Simulation summary

DFT-r2SCAN gives the Al-Ag compound AlAg (P-3m1) (superlattice, 2/2 stacking) a density of 6.767 g/cm³, a mean distance to the nearest neighbour of 2.749 Å, a lattice constant a of 2.929 Å, a lattice constant c of 8.908 Å, a mean distance from Al to its 12 nearest neighbours of 2.839 Å and a mean distance from Ag to its 12 nearest neighbours of 2.887 Å. SevenNet-l3i5 (machine-learned potential) predicts that Hf3Zr3Pt4Ni2 (P-1) (2 + 2 superlattice) has a formation energy of -0.91 eV per atom. DFT-r2SCAN predicts that Ti3Sn (Pmmn) has a density of states within about 0.4 eV of the Fermi level of 1.035 states/eV per atom. PET-OMat-S (machine-learned potential) predicts that Cr3Sn (P63/mmc) has a bulk modulus of 148 GPa. mBEEF predicts that the Zr-Ti-Mn-Co compound ZrTiMn2Co2 (Imm2) (superlattice, 1/1 stacking) (remark: doubtful: it includes the strain energy of another functional's geometry) has a formation energy of -0.19 eV per atom. DFT-HSE06 predicts that TiCo2AsP (P3m1) (1 + 1 superlattice) has a calculated band gap of 0.00 eV. SevenNet-l3i5 (machine-learned potential) gives the Zr-Ni-Pt-Al compound Zr8NiPtAl2 (P422) a formation energy of -0.42 eV per atom. SevenNet-0 (machine-learned potential) gives the Ir-Co-Ni compound Ir2Co3Ni3 (Pmm2) (superlattice, 1/1 stacking) a shear modulus (Hill average) of 60.86 GPa, a Young's modulus (Hill average) of 165.0 GPa, a Poisson's ratio (Hill average) of 0.355, a longitudinal speed of sound in a polycrystal of 4.576 km/s, a transverse speed of sound in a polycrystal of 2.168 km/s and an elastic Debye temperature of 318.8 K.